1. ZrV2C (Cmmm), (021) surface: r2SCAN+rVV10 surface energy 2.37 J/m2
2. (010) N3 O1 Zr4 surface (Cmmm, #65): r2SCAN surface energy 1.58 J/m2
3. (211) Al1 Bi2 Ga1 surface (I-42d, #122): r2SCAN+rVV10 surface energy 0.59 J/m2
4. LiNO3 (R-3c), (10-14) surface: r2SCAN surface energy 0.21 J/m2